zirconium indium arsenide (Zr2InAs) [Cm] by GGA-PBEsol => calculated energy band gap 0.00 eV
MgAgInSn intermetallic [P3m1], lattice fixed to that of MgPdInSn by GGA-PBEsol => DOS within ~0.2 eV of E_F 0.294 states/eV per atom, Fermi-surface average of v_F 9.144 10⁵ m/s, Drude ħω_p (rms average over x, y and z) 5.746 eV, unscreened plasma energy in the basal plane 5.871 eV, c-axis Drude plasma frequency 5.487 eV, direction-averaged ρλ 15.30 10⁻¹⁶ Ω m²
lead bismuth zirconium oxide (PbBi2ZrO6) [R3] by GGA-PBEsol => elastic tensor component C13 58.40 GPa, elastic tensor component C33 71.46 GPa, elastic tensor component C44 24.27 GPa, ν (Hill average) 0.416, longitudinal sound speed in the polycrystalline material 3.430 km/s, S-wave velocity of the polycrystalline material 1.298 km/s
α-Li2O, uniaxially strained by +3% along [001] by GGA-PBEsol => strain energy 4.527 meV/atom, uniaxial stress (tension positive) 6.000 GPa
Zr4W intermetallic [I4/m] by vdW-DF3-opt1 => DOS within ~0.2 eV of E_F 1.253 states/eV per atom
Cl4 F2 K2 Si1 [C2/m] by WC => mean atomic volume 22.4 A^3/atom
magnesium yttrium oxide (MgY3O) [Pm-3m], lattice fixed to that of MgSc3O by MACE-MPA-0 (machine-learned potential) (remark: without LO-TO splitting) => highest optical phonon frequency at Γ 526 1/cm
trigonal BaSi2 [P-3m1] by rSCAN => DOS within ~0.2 eV of E_F 0.287 states/eV per atom, Fermi-surface average of v_F 5.695 10⁵ m/s
platinum palladium silicide (PtPdSi4) [P4/mmm] by HISS => calculated energy band gap 0.00 eV
PdZn5 intermetallic [P2/m] by BEEF-vdW => DOS within ~0.4 eV of E_F 0.257 states/eV per atom
HfNiCuIn intermetallic [F-43m] by r2SCAN+rVV10 => mean atomic volume 15.3 A^3/atom
hafnium niobium molybdenum nitride (HfNbMo2N4) [P3m1] by r2SCAN meta-GGA => lattice parameter a 2.969 angstrom, unit cell dimension c 11.07 angstrom, mass per unit volume 10.21 g/cm³, average nearest-neighbor distance ⟨d_NN⟩ 2.169 angstrom
I1 Te1 Y1 [P4/nmm] by MS2 => m_h* (harmonic average over directions) 0.401 mₑ
tantalum titanium tungsten carbide (Ta2TiWC3) [R3m] by r2SCAN meta-GGA => ΔH_f -0.61 eV per atom
Pt2Cu intermetallic [I4/mmm] by HSE06 hybrid DFT => calculated energy band gap 0.00 eV
Pd2AgZn intermetallic [Fm-3m], at 8 GPa by r2SCAN meta-GGA => DOS within ~0.2 eV of E_F 0.169 states/eV per atom, Fermi-surface average of v_F 10.32 10⁵ m/s
S5 Se1 Sn1 Ti2 [Cm] by r2SCAN+rVV10 => mean atomic volume 21.4 A^3/atom
tungsten germanide (WGe2) [I4/mmm], (001)-plane biaxial strain: +1% by SevenNet-l3i5 (machine-learned potential) => strain energy 3.164 meV/atom, direction-averaged in-plane stress σ_ip (positive for tension) 3.203 GPa
Ti3Nb2Zn intermetallic [Cmmm] by MACE-MPA-0 (machine-learned potential) (remark: doubtful: it relaxed to a cell whose proportions differ from the given one's by over 8%) => mean atomic volume 16.8 A^3/atom
magnesium iron oxide (MgFe2O3) [C2/m] by AM05 (remark: not the ground state) => calculated energy band gap 0.00 eV
B20 PtAl [P213] by HISS => DOS within ~0.2 eV of E_F 0.145 states/eV per atom
potassium lead hafnium telluride (K2PbHfTe4) [P2/m] by PET-OMAD-S (machine-learned potential) => softest optical mode frequency at q = 0 (negative if unstable) 32.66 1/cm
Pt5Ge [P-1] by DFT-LDA => DOS within ~0.4 eV of E_F 0.861 states/eV per atom
ordered Hf0.5Ti0.5Rh3 [P4/mmm] by GGA-PBEsol => elastic tensor component C33 364.1 GPa, elastic tensor component C44 176.3 GPa, ν (Hill average) 0.278, longitudinal sound speed in the polycrystalline material 5.904 km/s, S-wave velocity of the polycrystalline material 3.276 km/s, elastic Debye temperature θ_D 448.0 K
LiTiRhPb intermetallic [F-43m], at 10 GPa by r2SCAN meta-GGA (remark: without LO-TO splitting) => highest optical phonon frequency at Γ 416 1/cm
lutetium yttrium aluminum oxide (Lu2YAlO6) [R-3] by r2SCAN meta-GGA => softest optical mode frequency at q = 0 (negative if unstable) 119.1 1/cm, direction-averaged lattice contribution to the thermal conductivity at room temperature 8.590 W/m-K, phonon thermal conductivity perpendicular to the c-axis at room temperature 9.789 W/m-K, phonon thermal conductivity along the c-axis at room temperature 6.194 W/m-K, average lattice thermal conductivity of the isotopically pure crystal at room temperature 8.592 W/m-K
Sr2CuSn3 intermetallic [Cm] by BEEF-vdW => DOS within ~0.2 eV of E_F 0.521 states/eV per atom
lead hafnium tin oxide (Pb3Hf2SnO9) [P3m1], lattice fixed to that of Pb3Hf2TiO9 by M08-HX => calculated energy band gap 6.91 eV
S7 Se1 Sn3 Zr1 [P3m1] by rVV10 (remark: without LO-TO splitting) => highest optical phonon frequency at Γ 328 1/cm
tantalum zirconium vanadium nitride (TaZrV2N4) [Pmm2] by optPBE-vdW => DOS within ~0.2 eV of E_F 0.563 states/eV per atom
ordered CaSe0.5Te0.5 [R3m] by r2SCAN meta-GGA => mean atomic volume 29.7 A^3/atom
Al1 As2 In2 N1 [P3m1] by HSE06 hybrid DFT => DOS within ~0.2 eV of E_F 0.065 states/eV per atom, modulus of rigidity (Hill average) 32.47 GPa, VRH Young's modulus 85.50 GPa, elastic tensor component C11 121.2 GPa, elastic tensor component C12 54.75 GPa, elastic tensor component C13 47.10 GPa